crystal, space group, functional, result
radium iron tantalum oxide Ra2FeTaO6, Fm-3m, r2SCAN+U shifted to the HSE06 gap, refractive index n (λ → ∞) 2.20; high-frequency dielectric constant 4.85; real refractive index (589 nm) 2.29; V-number 16; direct absorption edge (α = 1 μm⁻¹) 3.25 eV; computed absorption threshold measured from the band-gap energy 0.04 eV
RbCaCrO4, P21/m, r2SCAN+U shifted to the HSE06 gap, refractive index n (λ → ∞) 1.78; high-frequency dielectric constant 3.17; real refractive index (589 nm) 1.83; long-wavelength birefringence 0.063; Δn at 589 nm 0.054; direct absorption edge (α = 1 μm⁻¹) 2.49 eV
SrGe2F11, Ima2, r2SCAN shifted to the HSE06 gap, refractive index n (λ → ∞) 1.45; high-frequency dielectric constant 2.11; real refractive index (589 nm) 1.50; long-wavelength birefringence 0.242; Δn at 589 nm 0.346; V-number 8.5
potassium radium americium oxide K3Ra2AmO6, C2/m, r2SCAN shifted to the HSE06 gap, refractive index n (λ → ∞) 1.88; high-frequency dielectric constant 3.54; real refractive index (589 nm) 1.94; long-wavelength birefringence 0.067; Δn at 589 nm 0.086; direct absorption edge (α = 1 μm⁻¹) 2.64 eV
intermetallic CsNa2Bi, P-3m1, r2SCAN+rVV10 shifted to the HSE06 gap, refractive index n (λ → ∞) 2.95; high-frequency dielectric constant 8.73; real refractive index (589 nm) 3.24; long-wavelength birefringence 0.105; Δn at 589 nm 0.486; direct absorption edge (α = 1 μm⁻¹) 0.65 eV
LiDy2CuO2Se2, P-4m2, r2SCAN shifted to the HSE06 gap, refractive index n (λ → ∞) 2.43; high-frequency dielectric constant 5.90; real refractive index (589 nm) 2.56; long-wavelength birefringence 0.095; Δn at 589 nm 0.128; V-number 14
NaRa2ReO6, Fm-3m, r2SCAN shifted to the HSE06 gap, refractive index n (λ → ∞) 2.15; high-frequency dielectric constant 4.64; real refractive index (589 nm) 2.25; V-number 16; direct absorption edge (α = 1 μm⁻¹) 3.70 eV; computed absorption threshold measured from the band-gap energy 0.35 eV
zinc neptunium oxide ZnNpO4, Cmmm, r2SCAN shifted to the HSE06 gap, refractive index n (λ → ∞) 2.22; high-frequency dielectric constant 4.93; real refractive index (589 nm) 2.30; long-wavelength birefringence 0.278; Δn at 589 nm 0.317; V-number 21